crystal, space group, method, result
CuNiSe3, "C2/m, no. 12", r²SCAN, net magnetic moment μ 0.00 Bohr magnetons per atom
ScPdAu, "I4mm, no. 107", r²SCAN, ħω_p 4.52 eV; rms Fermi velocity ⟨v_F²⟩^(1/2) 5.03 ×10⁵ m/s; product of resistivity and mean free path 13.0 ×10⁻¹⁶ Ω m²; smallest principal plasma frequency 4.42 eV; maximum plasma frequency 4.73 eV; ρλ product along the best axis 11.3 ×10⁻¹⁶ Ω m²